{"formula": "ordered BaMg1.5Cd0.5", "sg": "P63/mmc", "xc": "r²SCAN", "unscreened Drude plasma frequency ħω_p [eV]": 2.90, "smallest eigenvalue of the unscreened plasma frequency tensor [eV]": 2.34, "first (lowest) plasmon energy [eV]": 8.57, "plasmonic quality factor −ε_1/ε_2 at 633 nm": 0.82, "solar absorptance of an opaque sample [%]": 36, "daylight transmission at 10 nm thickness [%]": 34}
{"formula": "La2Pd4InSn3", "sg": "P-4m2", "xc": "r²SCAN", "unscreened Drude plasma frequency ħω_p [eV]": 4.41, "smallest eigenvalue of the unscreened plasma frequency tensor [eV]": 3.76, "first (lowest) plasmon energy [eV]": 12.35, "plasmonic quality factor −ε_1/ε_2 at 633 nm": 0.42, "solar absorptance of an opaque sample [%]": 41, "daylight transmission at 10 nm thickness [%]": 41}
{"formula": "Y2MgCu3", "sg": "P-3m1", "xc": "r²SCAN", "unscreened Drude plasma frequency ħω_p [eV]": 3.62, "smallest eigenvalue of the unscreened plasma frequency tensor [eV]": 3.39, "first (lowest) plasmon energy [eV]": 12.43, "plasmonic quality factor −ε_1/ε_2 at 633 nm": 0.58, "solar absorptance of an opaque sample [%]": 36, "daylight transmission at 10 nm thickness [%]": 47}
{"formula": "Sr2C2At", "sg": "C2/c", "xc": "r²SCAN+rVV10", "unscreened Drude plasma frequency ħω_p [eV]": 2.22, "smallest eigenvalue of the unscreened plasma frequency tensor [eV]": 1.43, "first (lowest) plasmon energy [eV]": 1.80, "width of the transparency window above the plasmon [eV]": 0.07, "solar absorptance of an opaque sample [%]": 74, "daylight transmission at 10 nm thickness [%]": 76}
{"formula": "Pd3Ge", "sg": "Cmcm", "xc": "r²SCAN", "unscreened Drude plasma frequency ħω_p [eV]": 5.39, "smallest eigenvalue of the unscreened plasma frequency tensor [eV]": 4.88, "first (lowest) plasmon energy [eV]": 19.51, "plasmonic quality factor −ε_1/ε_2 at 633 nm": 0.40, "solar absorptance of an opaque sample [%]": 37, "daylight transmission at 10 nm thickness [%]": 30}
{"formula": "Mn5Si", "sg": "Cmmm", "xc": "r²SCAN", "unscreened Drude plasma frequency ħω_p [eV]": 3.54, "smallest eigenvalue of the unscreened plasma frequency tensor [eV]": 2.87, "first (lowest) plasmon energy [eV]": 18.20, "solar absorptance of an opaque sample [%]": 44, "daylight transmission at 10 nm thickness [%]": 23, "spectral width of the indefinite-permittivity range [eV]": 0.00}
{"formula": "LaPd3Zn9", "sg": "C2/m", "xc": "r²SCAN", "unscreened Drude plasma frequency ħω_p [eV]": 4.47, "smallest eigenvalue of the unscreened plasma frequency tensor [eV]": 4.18, "first (lowest) plasmon energy [eV]": 12.16, "plasmonic quality factor −ε_1/ε_2 at 633 nm": 0.76, "solar absorptance of an opaque sample [%]": 29, "daylight transmission at 10 nm thickness [%]": 30}
{"formula": "Sc2Ni6Si", "sg": "P-3m1", "xc": "r²SCAN", "unscreened Drude plasma frequency ħω_p [eV]": 3.64, "smallest eigenvalue of the unscreened plasma frequency tensor [eV]": 2.97, "first (lowest) plasmon energy [eV]": 14.24, "plasmonic quality factor −ε_1/ε_2 at 633 nm": 0.26, "solar absorptance of an opaque sample [%]": 37, "daylight transmission at 10 nm thickness [%]": 21}
{"formula": "CaTaIr2", "sg": "P4/mmm", "xc": "r²SCAN", "unscreened Drude plasma frequency ħω_p [eV]": 3.93, "smallest eigenvalue of the unscreened plasma frequency tensor [eV]": 3.68, "first (lowest) plasmon energy [eV]": 12.17, "solar absorptance of an opaque sample [%]": 47, "daylight transmission at 10 nm thickness [%]": 25, "spectral width of the indefinite-permittivity range [eV]": 0.00}
{"formula": "MnCo3", "sg": "Fm-3m", "xc": "r²SCAN", "unscreened Drude plasma frequency ħω_p [eV]": 6.16, "first (lowest) plasmon energy [eV]": 7.41, "plasmonic quality factor −ε_1/ε_2 at 633 nm": 0.61, "solar absorptance of an opaque sample [%]": 35, "daylight transmission at 10 nm thickness [%]": 23, "average interband dielectric loss factor ε″ over the 800–2500 nm band": 28}
{"formula": "La2TaPt3Si4", "sg": "P-4m2", "xc": "r²SCAN", "unscreened Drude plasma frequency ħω_p [eV]": 3.18, "smallest eigenvalue of the unscreened plasma frequency tensor [eV]": 1.38, "first (lowest) plasmon energy [eV]": 16.22, "solar absorptance of an opaque sample [%]": 48, "daylight transmission at 10 nm thickness [%]": 26, "spectral width of the indefinite-permittivity range [eV]": 0.12}
{"formula": "MnBe2", "sg": "P63/mmc", "xc": "r²SCAN", "unscreened Drude plasma frequency ħω_p [eV]": 1.79, "first (lowest) plasmon energy [eV]": 20.55, "solar absorptance of an opaque sample [%]": 43, "daylight transmission at 10 nm thickness [%]": 24, "average interband dielectric loss factor ε″ over the 800–2500 nm band": 44}